First-principles data

1. KO₁₂P₃U₂ in R3̄c: r2SCAN+U energy above hull 0.0 meV/atom, density 4.36 g/cm³
2. CaPt₃Sn₂ in P6/mmm: DFT-r2SCAN formation energy -0.64 eV per atom